Computed values

Formula  Space group  System  Theory  Remark  Result  lab value
MnNb  -  (010) film, ≈11-Å-thick layer, film plane {110} in the underlying cubic frame, outermost Mn exchanged for Fe  DFT-PBEsol  -  density of states within about 0.2 eV of the Fermi level 1.017 states/eV per atom; spin polarisation near the Fermi level 18.32 %; largest spin moment on one atom 1.386 μB  -
MgO(001)  -  12.6-Å-thick slab  DFT-PBEsol  -  electron affinity 1.6 eV  MgO (Fm-3m): electron affinity = 1.2 eV
CN4Nb2Ti3  Cm  Bi_Nb defect (next to 2 C and 4 N), sublattice concentration 1/6  DFT-PBEsol  -  density of states within about 0.4 eV of the Fermi level 0.383 states/eV per atom  -
Ni3Bi4  C2/m  (001) surface, 16.3 Å film  DFT-PBEsol  -  work function 4.2 eV  -
RhAl3  Pm-3m  (111) surface, 4.4 Å film  DFT-PBE  doubtful: it includes the strain energy of another functional's geometry  surface energy 0.8 J/m²  -
Ti2FeCo  P4/mmm  -  DFT-PBE  -  lattice constant a 4.208 Å; lattice constant c 2.959 Å  -
BrNNb  P3m1  -  PBE+D3(BJ)  -  volume 17 Å³ per atom  -
PW(110)  I41md  5.7-Å-thick slab  DFT-PBE  -  density of states within about 0.2 eV of the Fermi level 0.768 states/eV per atom  -
NbSi4Ti  Amm2  -  DFT-PBE  -  density of states within about 0.4 eV of the Fermi level 0.392 states/eV per atom  -
HfTiO4  P21  (100) surface, 9.7 Å film  DFT-PBEsol  -  calculated band gap 2.4 eV  HfTiO4 (orthorhombic, Pbcn): optical gap = 3.42 eV (film, annealed, indirect allowed transition, XPS Hf:Ti 0.38:0.62, optical absorption)
LiNiSSe  P3m1  (11-20) surface, 3.5 Å film  PBE+rVV10L  doubtful: it includes the strain energy of another functional's geometry  surface energy 0.5 J/m²  -
GePt2Si(100)  Pmn21  7.3-Å-thick slab  DFT (LDA)  doubtful: it includes the strain energy of another functional's geometry  surface energy 1.6 J/m²  -
FeMgO2  R-3m  neutral Fe_Mg defect, 28-atom host supercell  DFT-PBE  -  mean outward shift of the defect site's first shell of neighbours 0.060 Å; largest shift of a host atom 0.185 Å  -
ferroelectric NNaO2  -  neutral V_O defect, 32-site supercell, all Δμ = 0 relative to the elemental phases  DFT (LDA)  doubtful: it includes the strain energy of another functional's geometry  formation energy 3.4 eV  -
Mo2S3Se  R3m  Fe_Mo defect (next to 6 S), sublattice concentration 1/8  MACE-MPA-0 (machine-learned potential)  doubtful: it includes the strain energy of another functional's geometry  substitution energy 2.4 eV  -
SnGe3Si2N8  Pm  neutral N vacancy (site 4 of 8), 28-atom cell, from the pure elements  DFT (r2SCAN)  -  formation energy 4.2 eV  -
CoCuGaAs  Pmn21  -  DFT-PBEsol  -  density of states within about 0.2 eV of the Fermi level 0.404 states/eV per atom  -
Al2O3  R3m  -  HSE06@PBE  -  calculated band gap 5.9 eV  Al2O3 (α, R-3c): band gap = 8.8 eV (300 K)
Mg4O7Zn3  C2/m  -  DFT (r2SCAN)  -  volume 9 Å³ per atom  -
orthorhombic PtSi  Pnma  (001) surface, 8.9 Å film  DFT (r2SCAN)  doubtful: it includes the strain energy of another functional's geometry  surface energy 1.6 J/m²  -
AlAsGaSb  I212121  -  HSE06@PBE  -  calculated band gap 1.2 eV  -
Cu5Ni(100)  C2/m  8.2-Å-thick slab  DFT (r2SCAN)  -  work function 4.9 eV  -
PtS4Te4Zr3  Pm  neutral V_Zr defect (site 2 of 3), 24-atom host supercell  rVV10  -  density of states within about 0.4 eV of the Fermi level 0.321 states/eV per atom  -
GeSi5N8  Pm  -  MACE-MPA-0 (machine-learned potential)  -  formation energy -1.0 eV per atom  -
AsP3Th4  Im-3m  Sn_As defect, sublattice concentration 1/4  DFT-PBEsol  -  substitution energy 2.3 eV  -
BN  -  sheet  BLYP  -  electron affinity 1.5 eV  -
Bi2La  Cmce  Zr_La defect, sublattice concentration 1/8  DFT-PBEsol  -  lattice constant a 6.516 Å; lattice constant b 6.386 Å; lattice constant c 18.04 Å; mean distance from the doped site to its 9 nearest neighbours 3.266 Å; change in volume per atom -1.815 %  -
Al  -  (10-10) film, ca. 7 Å thick, outermost aluminum exchanged for silver  DFT-PBE  -  mean distance to the nearest neighbour 2.807 Å; height between the outermost atoms 5.299 Å; distance from a replaced site to the nearest atom of the rest of the film 2.805 Å  -
MoP  Amm2  biaxially strained by +2% in the (10-10) plane  DFT-PBE  -  lattice constant a 3.259 Å; lattice constant b 3.306 Å; lattice constant c 5.530 Å  -
In2SSe  P63mc  sheet, 3-layer  PBE+D3  doubtful  ionization potential 6.0 eV  -
Br5I3Mg4  Cm  -  PBE+D3(BJ)  -  mean electron effective mass 0.28 electron masses  -
HfO8TiZr2  P-1  -  AM05  -  volume 12 Å³ per atom  -